formula	system	method	remark	Ge(attacked)–Se(leaving) distance [Å]	Ge(attacked)–Cl(molecule) distance [Å]	internuclear distance r from the transferred H to the Cl of the attacking molecule [Å]	internuclear distance r from the migrating H to the leaving-group Se [Å]
GeSe (amorphous)	reaction Ge-Se + HCl → Ge-Cl + H-Se of one molecule with one Ge-Se bond, at one 2.41 Å bond picked for a low transition state, with the attacked Ge bonded to 1 Se and 3 Ge, and the leaving Se to 2 Ge at an angle of 113° to the bond, with the molecule beside it, before it reacts	r2SCAN+rVV10	a learned potential made the glass	2.42	4.18	1.31	3.54